Simulation summary

Within PET-OMat-S (machine-learned potential), Ir₂Co₃ [Immm, No. 71] (remark: without LO-TO splitting) is found to have a maximum zone-center phonon frequency (no LO-TO splitting) of 241 cm^-1.
Within PET-OMAD-S+D3(BJ) (machine-learned potential), Mo₃S₅Se [Cm, No. 8] (remark: without LO-TO splitting) is found to have a maximum zone-center phonon frequency (no LO-TO splitting) of 455 cm^-1.
BiSb₃Se₄Te₂ [Pm, No. 6] was studied in PET-MAD-S 1.6+D3(BJ) (machine-learned potential) (remark: without LO-TO splitting), where its maximum zone-center phonon frequency (no LO-TO splitting) equals 202 cm^-1.
Within PET-OMAD-S (machine-learned potential), Ag₂CuIn [P3m1, No. 156] (remark: without LO-TO splitting) is found to have a maximum zone-center phonon frequency (no LO-TO splitting) of 198 cm^-1.
Within SevenNet-0 (machine-learned potential), PtHg₂GaPb₂ [R3̄m, No. 166] (remark: doubtful: it relaxed to a cell whose proportions differ from the given one's by over 8%; without LO-TO splitting) is found to have a maximum zone-center phonon frequency (no LO-TO splitting) of 108 cm^-1.
ordered PdGe₀.₅Si₀.₅ [Pmc2₁, No. 26] was studied in DFT-PBE (remark: without LO-TO splitting), where its maximum zone-center phonon frequency (no LO-TO splitting) equals 334 cm^-1.
Within PET-OMat-S (machine-learned potential), Ru₂HgSi [P4/mmm, No. 123] (remark: without LO-TO splitting) is found to have a maximum zone-center phonon frequency (no LO-TO splitting) of 315 cm^-1.
ordered Ga₀.₈Al₀.₂As [Cm, No. 8] was studied in DFT-PBE (remark: without LO-TO splitting), where its maximum zone-center phonon frequency (no LO-TO splitting) equals 348 cm^-1.
Within DFT-PBE, CrMnSe₂ [P3̄m1, No. 164] (remark: not the ground state; without LO-TO splitting) is found to have a maximum zone-center phonon frequency (no LO-TO splitting) of 227 cm^-1.
Within MACE-MPA-0 (machine-learned potential), NiCu₄Al₅ [Cm, No. 8] (remark: without LO-TO splitting) is found to have a maximum zone-center phonon frequency (no LO-TO splitting) of 378 cm^-1.
ScTaGe₄ [F222, No. 22] was studied in DFT-PBEsol (remark: without LO-TO splitting), where its maximum zone-center phonon frequency (no LO-TO splitting) equals 326 cm^-1.
MnFeCo₂ [Imm2, No. 44] was studied in MACE-MPA-0 (machine-learned potential) (remark: without LO-TO splitting), where its maximum zone-center phonon frequency (no LO-TO splitting) equals 265 cm^-1.
Within PET-OMat-S (machine-learned potential), IrCo2Ga3 [P4/mmm] (remark: without LO-TO splitting) is found to have a maximum zone-center phonon frequency (no LO-TO splitting) of 257 cm^-1.
SnGeSeTe [R3m, No. 160] was studied in MACE-MPA-0 (machine-learned potential) (remark: without LO-TO splitting), where its maximum zone-center phonon frequency (no LO-TO splitting) equals 168 cm^-1.
MnFePdNi [Pmm2, No. 25] was studied in PET-OMat-S (machine-learned potential) (remark: without LO-TO splitting), where its maximum zone-center phonon frequency (no LO-TO splitting) equals 249 cm^-1.
Within DFT-PBE, CoCu [P6̄m2, No. 187] (remark: without LO-TO splitting) is found to have a maximum zone-center phonon frequency (no LO-TO splitting) of 260 cm^-1.